{"compound": "C₁₈H₁₈Cl₂O", "space_group": "P1̄, #2", "method": "r2SCAN+rVV10 shifted to the HSE06 gap", "RI (long-wavelength limit)": 1.76, "optical permittivity ε_opt": 3.09, "optical constant n at 589 nm": 1.79, "long-wavelength refractive-index anisotropy": 0.151, "Δn(589 nm)": 0.171, "Vd": 29}
{"compound": "RbAsSeO₆", "space_group": "P312, #149", "method": "DFT-r2SCAN", "average electron effective mass [mₑ]": 0.67}
{"compound": "Zr₈S₃", "space_group": "C2/m, #12", "method": "DFT-r2SCAN", "first-neighbor distance r(Zr–S) [Å]": 2.60}
{"compound": "Ni₅SrGe₂", "space_group": "Immm, #71", "method": "DFT-r2SCAN", "unscreened intraband plasma energy [eV]": 3.54, "lowest principal unscreened plasma frequency [eV]": 2.90, "lowest plasmon frequency [eV]": 14.98, "−ε1/ε2 at 633 nm": 0.50, "solar absorptance αs (opaque) [%]": 38, "luminous transmittance of a 10 nm thick film [%]": 30}
{"compound": "Ir₄TiMg₃", "space_group": "P4/mmm, #123", "method": "DFT-r2SCAN", "bare plasma frequency ωpl [eV]": 6.16, "root-mean-square Fermi velocity [×10⁵ m/s]": 7.98, "figure of merit ρ0λ [×10⁻¹⁶ Ω m²]": 10.9, "lowest plasma frequency ωp [eV]": 6.10, "Drude plasma energy (maximum over directions) [eV]": 6.29, "ρλ along the most favorable axis [×10⁻¹⁶ Ω m²]": 10.8}
{"compound": "WNbTa₂", "space_group": "P4/mmm, #123", "method": "DFT-r2SCAN", "CIELAB lightness L*": 75, "a*": 2, "b* (CIELAB color)": -1, "CIELAB chroma": 2}
{"compound": "La2CuPtO6", "space_group": "P21/c", "method": "r2SCAN+U", "E_VBM − E_VBM(opposite spin) [eV]": 0.01, "onset of opposite-spin states above the bottom of the conduction band [eV]": 1.34}
{"compound": "Ni2CrTi3(PO4)6", "space_group": "R3", "method": "r2SCAN+U", "average Bader volume of Ni [Å3]": 10.4, "average Bader volume of Cr [Å3]": 7.6, "average Bader volume of Ti [Å3]": 7.2, "average Bader volume of P [Å3]": 2.8, "average Bader volume of O [Å3]": 15.0}
{"compound": "W₂V₄Nb₃", "space_group": "P3̄m1, #164", "method": "DFT-r2SCAN", "first-neighbor distance r(V–W) [Å]": 2.63, "first-neighbor distance r(Nb–V) [Å]": 2.66}
{"compound": "Al₂FeCr", "space_group": "Fm3̄m, #225", "method": "DFT-r2SCAN", "average Bader volume of Cr [Å3]": 15.0, "average Bader volume of Fe [Å3]": 19.6, "average Bader volume of Al [Å3]": 8.4}
{"compound": "tetragonal BiOCl", "method": "DFT-r2SCAN", "r2SCAN gap without SOC [eV]": 3.02, "lab value": "band gap = 3.3 eV"}
{"compound": "CeCu3Cr4O12", "space_group": "Im-3", "method": "DFT-HSE06", "theoretical E_gap [eV]": 0.71}
{"compound": "Rb3AgS2", "space_group": "R-3c", "method": "r2SCAN+rVV10 shifted to the HSE06 gap", "RI (long-wavelength limit)": 1.87, "optical permittivity ε_opt": 3.50, "optical constant n at 589 nm": 1.95, "long-wavelength refractive-index anisotropy": 0.186, "Δn(589 nm)": 0.220, "Vd": 15}
{"compound": "Ni₅MgAs₂", "space_group": "Immm, #71", "method": "DFT-r2SCAN", "absolute value of the nuclear quadrupole coupling constant of arsenic [MHz]": 49.6, "highest As NQR frequency [MHz]": 28.3}
{"compound": "SnAg₅Mg", "space_group": "C2/c, #15", "method": "DFT-r2SCAN", "average Bader volume of Mg [Å3]": 6.7, "average Bader volume of Ag [Å3]": 20.4, "average Bader volume of Sn [Å3]": 22.8}
{"compound": "AlGaAu₂Y", "space_group": "P4/nmm, #129", "method": "DFT-r2SCAN", "width of the photon-energy range with hyperbolic dispersion [eV]": 0.00, "mean imaginary part of the interband dielectric function from 800 to 2500 nm": 30}
{"compound": "Ag3SnSe2S2", "space_group": "C2", "method": "r2SCAN+rVV10", "centroid of the occupied Se 4p PDOS (EF = 0) [eV]": -2.69, "n(S 3p) per atom summed over filled states": 4.8, "centroid of the occupied S 3p PDOS (EF = 0) [eV]": -3.11}
{"compound": "NiNb₂Te₂Se₄", "space_group": "C2/m, #12", "method": "r2SCAN+rVV10", "V/N [A^3/atom]": 24.0}
{"compound": "BiLiI₄", "space_group": "P2/m, #10", "method": "DFT-r2SCAN", "r2SCAN gap without SOC [eV]": 2.10}
{"compound": "CeFe2Al10", "space_group": "Cmcm", "method": "DFT-r2SCAN", "remark": "metallic, and in good metals electrons carry most of the heat", "B/G": 1.20, "longitudinal elastic wave velocity (vl) [km/s]": 6.88, "shear wave velocity [km/s]": 4.33, "Debye sound velocity vD [km/s]": 4.77, "Debye temperature θD [K]": 568, "minimum lattice thermal conductivity [W m-1 K-1]": 1.4}
{"compound": "AuCoGe₂", "space_group": "R3̄m, #166", "method": "DFT-r2SCAN", "first-neighbor distance r(Co–Ge) [Å]": 2.42, "first-neighbor distance r(Au–Ge) [Å]": 2.50}
{"compound": "Ga₄IrZr", "space_group": "Cmcm, #63", "method": "DFT-r2SCAN", "reflectance at 450 nm [%]": 57, "reflectance at 550 nm [%]": 57, "reflectance at 633 nm [%]": 57, "reflectance at 650 nm [%]": 57}
{"compound": "PdLaGe", "space_group": "P6̄m2, #187", "method": "DFT-r2SCAN", "imaginary dielectric function ε2 (interband only) at 3 eV": 10, "imaginary dielectric function ε2 (interband only) at 5 eV": 9.0}
{"compound": "CsYS₂O₈", "space_group": "P3̄, #147", "method": "r2SCAN shifted to the HSE06 gap", "RI (long-wavelength limit)": 1.55, "optical permittivity ε_opt": 2.40, "optical constant n at 589 nm": 1.56, "long-wavelength refractive-index anisotropy": 0.013, "Δn(589 nm)": 0.013, "Vd": 71}